Calculated properties

At the r²SCAN level, ordered InSeTe0.5S0.5 [Cm] (superlattice, 1/1 stacking) shows an average bond length from S to its 4 closest atoms of 2.831 angstrom and an average bond length from Te to its 4 closest atoms of 2.954 angstrom.